Calculated properties

Rh₃Te₂ [Cmcm], structure optimized with r2SCAN, axes chosen so that b > c > a
functional: DFT (PBEsol)
Fermi velocity averaged over the Fermi surface: 4.30 ×10⁵ m/s